| Formula | System | Theory | Remark | Vertical dissociation energy for removing a neutral hydrogen atom at fixed geometry [eV] |
|---|---|---|---|---|
| HBr-modified Si(100) (5.1 HBr nm⁻² added to the bare p(2×2) buckled-dimer surface) | recoil ejection of H from the surface, kick along the outward normal to the H atom, which has 1 H-Si bond to the surface and lies 1.07 Å below the highest atom, 1.18 nm² cell at 0 K | HSE06 on r2SCAN geometries | the same calculation in r2SCAN missed its lab check on differences between elements' cohesive energies | 3.57 |